compound  space group  method  a-axis hole mass mh,a [mₑ]
C10H8MnN14  P-1  r²SCAN+rVV10  23